DFT results

When ZrBe$_2$ [P6/mmm] (r2SCAN-optimized geometry) is calculated with r²SCAN + SOC (remark: the lattice has imaginary phonons at 295 K in one or more functionals), the specific Sharvin conductance, (0001) plane is 0.940 ×10¹⁵ S/m², the specific Sharvin conductance, (10$\bar{1}$0) plane is 0.640 ×10¹⁵ S/m², the specific Sharvin conductance, (11$\bar{2}$0) plane is 0.657 ×10¹⁵ S/m² and the specific Sharvin conductance, (10$\bar{1}$1) plane is 0.834 ×10¹⁵ S/m². We ran r2SCAN meta-GGA on HgPt$_2$Se$_3$ [P$\bar{3}$m1] (r2SCAN-optimized geometry) and found that its specific Sharvin conductance, (0001) plane is 0.0730 ×10¹⁵ S/m², its specific Sharvin conductance, (10$\bar{1}$0) plane is 0.0988 ×10¹⁵ S/m², its specific Sharvin conductance, (11$\bar{2}$0) plane is 0.0991 ×10¹⁵ S/m² and its specific Sharvin conductance, (10$\bar{1}$1) plane is 0.0840 ×10¹⁵ S/m². When alpha-hafnium diantimonide (r2SCAN-relaxed structure, c < a < b) is calculated with DFT (PBEsol), the specific Sharvin conductance, (111) plane is 0.100 ×10¹⁵ S/m². We ran TASK on 3C-silver (remark: not checked against measurements) and found that its specific Sharvin conductance, (001) plane is 0.859 ×10¹⁵ S/m², its specific Sharvin conductance, (110) plane is 0.909 ×10¹⁵ S/m², its specific Sharvin conductance, (111) plane is 0.868 ×10¹⁵ S/m² and its orientation-averaged ballistic conductance per unit area is 0.883 ×10¹⁵ S/m². When Mo2IrB2 [Pnnm] (r2SCAN structure, axes c < a < b) is calculated with HSE06 hybrid DFT, the specific Sharvin conductance, (111) plane is 0.444 ×10¹⁵ S/m². We ran LAK on YSn$_2$ [Cmcm] (r2SCAN-relaxed structure, c < a < b) and found that its specific Sharvin conductance, (001) plane is 0.539 ×10¹⁵ S/m², its specific Sharvin conductance, (100) plane is 0.447 ×10¹⁵ S/m², its specific Sharvin conductance, (010) plane is 0.374 ×10¹⁵ S/m², its specific Sharvin conductance, (110) plane is 0.443 ×10¹⁵ S/m², its specific Sharvin conductance, (101) plane is 0.479 ×10¹⁵ S/m² and its specific Sharvin conductance, (011) plane is 0.539 ×10¹⁵ S/m². When ScSn2 [I41/amd] (r2SCAN structure) is calculated with LAK, the specific Sharvin conductance, (001) plane is 0.286 ×10¹⁵ S/m², the specific Sharvin conductance, (100) plane is 0.508 ×10¹⁵ S/m², the specific Sharvin conductance, (110) plane is 0.493 ×10¹⁵ S/m², the specific Sharvin conductance, (101) plane is 0.506 ×10¹⁵ S/m² and the specific Sharvin conductance, (111) plane is 0.492 ×10¹⁵ S/m². We ran r2SCAN meta-GGA on Rb$_2$Zn$_5$Sb$_4$ [Cmcm] (at the r2SCAN equilibrium geometry, lattice constants ordered b < a < c) (remark: without dispersion, so weakly bound layers or chains may lie too far apart; its Fermi surface is small, so slight doping could change this greatly; it has a gap, or nearly one, in some functional, so may be no metal) and found that its specific Sharvin conductance, (001) plane is 0.0111 ×10¹⁵ S/m², its specific Sharvin conductance, (100) plane is 0.0155 ×10¹⁵ S/m², its specific Sharvin conductance, (010) plane is 0.00937 ×10¹⁵ S/m², its specific Sharvin conductance, (110) plane is 0.0117 ×10¹⁵ S/m², its specific Sharvin conductance, (101) plane is 0.0144 ×10¹⁵ S/m² and its specific Sharvin conductance, (011) plane is 0.00995 ×10¹⁵ S/m². We ran TASK on AlB2-type magnesium diboride [P6/mmm] (remark: not checked against measurements) and found that its specific Sharvin conductance, (0001) plane is 0.634 ×10¹⁵ S/m², its specific Sharvin conductance, (10$\bar{1}$0) plane is 0.820 ×10¹⁵ S/m², its specific Sharvin conductance, (11$\bar{2}$0) plane is 0.833 ×10¹⁵ S/m², its specific Sharvin conductance, (10$\bar{1}$1) plane is 0.778 ×10¹⁵ S/m² and its orientation-averaged ballistic conductance per unit area is 0.782 ×10¹⁵ S/m². We ran r2SCAN meta-GGA on HfAu [P4/nmm] (r2SCAN-optimized geometry) and found that its specific Sharvin conductance, (001) plane is 0.365 ×10¹⁵ S/m², its specific Sharvin conductance, (100) plane is 0.573 ×10¹⁵ S/m², its specific Sharvin conductance, (110) plane is 0.545 ×10¹⁵ S/m², its specific Sharvin conductance, (101) plane is 0.545 ×10¹⁵ S/m² and its specific Sharvin conductance, (111) plane is 0.525 ×10¹⁵ S/m². When LuNiSi$_2$ [Cmcm] (r2SCAN-optimized geometry with lattice parameters a < c < b) is calculated with r2SCAN meta-GGA, the specific Sharvin conductance, (001) plane is 0.591 ×10¹⁵ S/m², the specific Sharvin conductance, (100) plane is 0.547 ×10¹⁵ S/m², the specific Sharvin conductance, (010) plane is 0.426 ×10¹⁵ S/m², the specific Sharvin conductance, (110) plane is 0.547 ×10¹⁵ S/m², the specific Sharvin conductance, (101) plane is 0.560 ×10¹⁵ S/m² and the specific Sharvin conductance, (011) plane is 0.588 ×10¹⁵ S/m². We ran DFT (PBEsol) on lithium monoboride [P6$_3$/mmc] (r2SCAN-optimized geometry) (remark: the lattice has imaginary phonons at 295 K in one or more functionals) and found that its specific Sharvin conductance, (0001) plane is 0.733 ×10¹⁵ S/m², its specific Sharvin conductance, (10$\bar{1}$0) plane is 0.212 ×10¹⁵ S/m², its specific Sharvin conductance, (11$\bar{2}$0) plane is 0.216 ×10¹⁵ S/m² and its specific Sharvin conductance, (10$\bar{1}$1) plane is 0.555 ×10¹⁵ S/m².